DFT results

Q: What does r2SCAN+D3(BJ)-ATM+SOC give for CsAg2Cl3 (Immm)?
A: The enthalpy of formation is -1.22 eV/atom.

Task: estimate the HSE06 hybrid DFT result for Cd3SnS3Se (R3m).
Answer: enthalpy of formation -0.56 eV/atom

Q: What does BLYP give for TiZn2Sb (P4/mmm)?
A: The enthalpy of formation is 0.00 eV/atom.

Task: estimate the DFT-LDA result for ordered In0.125Ga0.5Al0.375Sb (R3m) (remark: doubtful: it includes the strain energy of another functional's geometry).
Answer: enthalpy of formation -0.10 eV/atom